{"compound": "TaMoGe2Si2", "space_group": "Amm2", "method": "PBEsol", "lowest q = 0 optical phonon frequency ν_opt (minus sign if imaginary) [cm-1]": 129.4, "electron-phonon mass enhancement parameter λ": 0.230, "300 K electron mean free path [nm]": 11.91}
{"compound": "MgCuInS3", "space_group": "Cm", "method": "LDA", "volume [Å³ per atom]": 21.0}
{"compound": "Ga6Si5", "space_group": "R-3c", "method": "HSE06", "volume [Å³ per atom]": 19.0}
{"compound": "Ga7PAs6", "space_group": "I-4m2", "method": "r2SCAN", "volume [Å³ per atom]": 22.4}
{"compound": "Mg3CaO4", "space_group": "Pmmm", "method": "PBEsol", "compression modulus [GPa]": 144}
{"compound": "Nb2Ru", "space_group": "P-3m1", "system": "at 4 GPa", "method": "HISS", "volume [Å³ per atom]": 15.8}
{"compound": "In4TeN3", "space_group": "Pm-3m", "method": "MS-B86bl", "E_f [eV per atom]": 0.99}
{"compound": "HfNb2N", "space_group": "P4/nmm", "method": "PBEsol", "remark": "without LO-TO splitting", "highest optical phonon frequency at Γ [cm-1]": 556}
{"compound": "KNa4CuO2Se", "space_group": "P4/mmm", "system": "+3% uniaxial strain along [001]", "method": "PBEsol", "static εr": 8.8}
{"compound": "AgMgInSe3", "space_group": "Cm", "method": "r2SCAN", "effective mass of electrons [m_0]": 0.13}
{"compound": "MgNiO2", "space_group": "I41/amd", "system": "+1% biaxial strain in the (001) plane", "method": "AM05+SOC", "remark": "not the ground state", "density of states within about 0.2 eV of the Fermi energy [states/eV per atom]": 0.440, "largest local magnetic moment (spin contribution) [Bohr magnetons]": 1.219, "maximum magnitude of the site-projected orbital moment [Bohr magnetons]": 0.124}
{"compound": "KAlTe2", "space_group": "I4/mcm", "method": "LDA", "maximum zone-centre vibrational frequency of the computational cell [cm-1]": 340.7}
{"compound": "WFe3Si2", "space_group": "P4/mmm", "system": "+0.75% uniaxial strain along [100]", "method": "PBEsol", "remark": "without LO-TO splitting", "highest optical phonon frequency at Γ [cm-1]": 452}
{"compound": "MnInAl", "space_group": "P42/mmc", "method": "SevenNet-l3i5 (machine-learned potential)", "remark": "not the ground state", "E_f [eV per atom]": -0.06}
{"compound": "CuSbS", "space_group": "Pmn21", "method": "HSE06", "lowest q = 0 optical phonon frequency ν_opt (minus sign if imaginary) [cm-1]": 55.58}
{"compound": "RhTeS2", "space_group": "C2/m", "method": "r2SCAN", "E_f [eV per atom]": -0.36}
{"compound": "CsK2OI", "space_group": "P4/mmm", "method": "r2SCAN", "remark": "doubtful: the cell and its end members may not have kept one structure", "mixing enthalpy with respect to Pm-3m K3OI and Pm-3m Cs3OI [meV atom⁻¹]": 28.90}
{"compound": "LiNbO3", "space_group": "P-1", "method": "r2SCAN", "E_f [eV per atom]": -2.75, "experiment": "LiNbO3 (R3c): formation enthalpy = -1338 kJ/mol"}
{"compound": "InGa2AsSb2", "space_group": "Cm", "method": "PET-MAD-S 1.6 (machine-learned potential)", "volume [Å³ per atom]": 28.6}
{"compound": "B3N2P", "space_group": "I-4m2", "system": "at 9 GPa", "method": "r2SCAN", "volume [Å³ per atom]": 7.4}
{"compound": "ordered GeS0.8Te0.2", "space_group": "C2/m", "method": "PBEsol", "lowest q = 0 optical phonon frequency ν_opt (minus sign if imaginary) [cm-1]": -100.2}
{"compound": "GaAl3As2Sb2", "space_group": "P3m1", "method": "r2SCAN", "remark": "doubtful: differences from other cells or methods may come from unequal k-meshes, smearings or other settings; without LO-TO splitting", "highest optical phonon frequency at Γ [cm-1]": 371}
{"compound": "sodium selenate", "space_group": "I-42m", "system": "on the lattice of Na2TeO4", "method": "r2SCAN", "remark": "doubtful: two programs disagree under PBEsol; without LO-TO splitting", "highest optical phonon frequency at Γ [cm-1]": 851}
{"compound": "Cd4SSeTe2", "space_group": "P3m1", "method": "rMGGAC", "computed smallest direct gap [eV]": 1.283}